Calculated properties

DFT-PBE predicts that Ag₃Ga₃Ta₂ (P4̄m2, #115) (remark: doubtful: the cell and its end members may not have kept one structure) has a ΔH_mix relative to TaGa₃ (I4/mmm) and TaAg₃ (I4/mmm) of 122.7 meV atom⁻¹.